Simulation summary

We ran PBE+rVV10L on the Zr<sub>Ta</sub> defect in tetragonal C3 Ta1 Ti1 W1 (I4mm) (1 in 5) (remark: doubtful: it includes the strain energy of another functional's geometry) and found that its ΔE<sub>sub</sub> is -0.28 eV.